compound  symmetry  system  functional  remark  result
alpha-Ga2O3(01-15) surface  -  -  DFT-r2SCAN  -  surface energy γ 1.56 J/m2
ZnBe2Te3  Cc  -  DFT-r2SCAN  -  ion-clamped dielectric constant (r²SCAN) 7.23
orthorhombic intermetallic Hf2NbAl  Cmcm, orthorhombic  -  DFT-r2SCAN  -  elastic shear modulus 52 GPa; Young modulus 137 GPa
monoclinic ordered Mg0.5Cd0.5Te0.75Se0.25(1 1 -3) surface  Cm, monoclinic  -  r2SCAN+rVV10  -  surface energy γ 0.43 J/m2
SrCaZn2As3  C2/m  interstitial H  r2SCAN, against HSE06's band edges  -  donor level below the CBM 0.62 eV; depth ΔE of the deepest defect level from the closer of Ec and Ev 0.21 eV; EA − EV 0.21 eV; formation energy of interstitial H⁺ with the Fermi level at the valence band maximum 1.18 eV
A-site-ordered perovskite Fe4Cu3LaO12  -  -  DFT-r2SCAN  -  density 6.25 g/cc; energy relative to competing phases -4 meV per atom; energy of cohesion 5.00 eV per atom; DOS(EF) 0.16 per eV per atom
hexagonal intermetallic ScNi5(21-31) surface  P6/mmm, hexagonal  -  DFT-r2SCAN  -  electron work function 4.36 eV
tetragonal AgCd2AlSe4 (silver cadmium aluminum selenide)  I-42m, tetragonal  (1 0 1) facet  DFT-r2SCAN  -  surface energy γ 0.40 J/m2
tetragonal intermetallic La4Pd3Bi8  P-4m2, tetragonal  -  r2SCAN+rVV10  -  density 9.88 g/cc; energy relative to competing phases 15 meV per atom; energy of cohesion 4.20 eV per atom; DOS(EF) 0.64 per eV per atom
monoclinic Ti5NbO12 (titanium niobium oxide)  C2/m, monoclinic  -  r2SCAN, at 300 K with vibrations  -  r2SCAN volume at room temperature including vibrational effects 10.80 Å3/atom
rhombohedral ordered ZnTe0.25Se0.75  R3m, rhombohedral  Ga-for-Zn substitution (GaZn)  a hydrogen-like model (on r2SCAN+rVV10's band mass)  a hydrogen-like estimate  HSE06 donor ionization energy 0.02 eV; HSE06 energy separation between the deepest defect level and the nearest band edge 0.02 eV
orthorhombic Zr3N2 (zirconium nitride)  Immm, orthorhombic  (0 1 1) facet  r2SCAN+rVV10  -  electron work function 3.46 eV
orthorhombic Rh2Ge (rhodium germanide)  Pnma, orthorhombic  -  DFT-r2SCAN  -  lowest E_f (antisite pair) 2.75 eV
WC-type MoC(10-10) surface  -  -  RPBE  -  DFT-RPBE adsorption energy E_ads of O -0.981 eV
tetragonal Ba2VO4 (barium vanadium oxide)  I4/mmm, tetragonal  (0 0 1) facet, on: anion, u: V 3  r2SCAN+U with 3 eV on V  -  H adsorption energy at an anion site -0.54 eV
CaTe3O8  C2/c  -  DFT-r2SCAN  -  ion-clamped dielectric constant (r²SCAN) 4.49